Calculated properties

RbVF4·2H2O (C2/c) by r2SCAN+U → energy of formation -2.2 eV/atom
ScTiZnGa (F-43m) by DFT (r2SCAN) → energy of formation -0.4 eV/atom
Cu3GeSe2S2 (C2) by DFT (r2SCAN) → energy of formation -0.4 eV/atom
C14H20N4S (P21) by r2SCAN+rVV10 → energy of formation -0.1 eV/atom